DFT results

rhombohedral ordered Ga0.5Al0.5 (R-3m), -1% isotropic strain within the (0001) plane by rSCAN → density of electronic states g(E) within roughly 0.2 eV on either side of the Fermi level 0.372 states/eV per atom, ⟨v_F⟩ 14.94 10⁵ m/s
hexagonal TiNbAlC (P-6m2), (0001) biaxial strain, ε_∥ = +1.6%, ε_⊥ = 0 by rev-vdW-DF2 → density of electronic states g(E) within roughly 0.2 eV on either side of the Fermi level 0.367 states/eV per atom, ΔE vs. the undeformed cell 9.046 meV per atom, ⟨σ_∥⟩ (tension positive) 5.969 GPa
Ta2CuAl (Pmmm) by GGA-PBEsol → density of electronic states g(E) within roughly 0.2 eV on either side of the Fermi level 0.532 states/eV per atom
hexagonal SbNbS4 (P-6m2) by GGA-PBE → density of electronic states g(E) within roughly 0.2 eV on either side of the Fermi level 0.645 states/eV per atom
tetragonal KAsTe2 (P4/mbm) by r²SCAN → density of electronic states g(E) within roughly 0.2 eV on either side of the Fermi level 0.633 states/eV per atom
orthorhombic ZrPtSi2 (Pmn2_1) by SCAN → density of electronic states g(E) within roughly 0.2 eV on either side of the Fermi level 0.249 states/eV per atom
orthorhombic TiW2 (Cmmm), +1.5% isotropic strain within the (001) plane by revPBE → density of electronic states g(E) within roughly 0.2 eV on either side of the Fermi level 1.017 states/eV per atom, ΔE vs. the undeformed cell 6.920 meV per atom, ⟨σ_∥⟩ (tension positive) 4.263 GPa
tetragonal MnNi3Al2 (P4/mmm), ε_[100] = -0.75%, uniaxial by GGA-PBEsol → density of electronic states g(E) within roughly 0.2 eV on either side of the Fermi level 0.541 states/eV per atom, electron spin polarization in an energy window around E_F -20.67 %, maximum site-projected spin moment 3.416 μ_B, ΔE vs. the undeformed cell 0.134 meV per atom, uniaxial stress (tension positive) -0.570 GPa
hexagonal TiMoCo6 (P-6m2), -1.2% isotropic strain within the (0001) plane by DFT-LDA → density of electronic states g(E) within roughly 0.2 eV on either side of the Fermi level 0.970 states/eV per atom
orthorhombic NbMoO5 (Amm2), -0.75% isotropic strain within the (001) plane by GGA-PBEsol → density of electronic states g(E) within roughly 0.2 eV on either side of the Fermi level 0.326 states/eV per atom, electron spin polarization in an energy window around E_F -2.98 %, ΔE vs. the undeformed cell 2.085 meV per atom, ⟨σ_∥⟩ (tension positive) -2.564 GPa
TiC (Fm-3m), on the lattice of HfC by DFT-LDA → density of electronic states g(E) within roughly 0.2 eV on either side of the Fermi level 0.180 states/eV per atom, ⟨v_F⟩ 5.171 10⁵ m/s
tetragonal TiNbN2 (P4/mmm) by GGA-PBE → density of electronic states g(E) within roughly 0.2 eV on either side of the Fermi level 0.466 states/eV per atom
Hf5TaC4 (P-3m1), on the lattice of Hf5VC4 by GGA-PBEsol (remark: doubtful: the k-mesh, or the interpolation on it, may be too coarse) → density of electronic states g(E) within roughly 0.2 eV on either side of the Fermi level 0.349 states/eV per atom
orthorhombic Ru5Ga3 (Cmmm) by GGA-PBEsol → density of electronic states g(E) within roughly 0.2 eV on either side of the Fermi level 0.740 states/eV per atom, electron spin polarization in an energy window around E_F -12.99 %, maximum site-projected spin moment 1.313 μ_B
trigonal GaAlNAs (P3m1) by GGA-PBE → density of electronic states g(E) within roughly 0.2 eV on either side of the Fermi level 0.080 states/eV per atom
full-Heusler NiRh2Sn by rSCAN → density of electronic states g(E) within roughly 0.2 eV on either side of the Fermi level 1.173 states/eV per atom, ⟨v_F⟩ 1.843 10⁵ m/s, electron spin polarization in an energy window around E_F -83.59 %, maximum site-projected spin moment 0.897 μ_B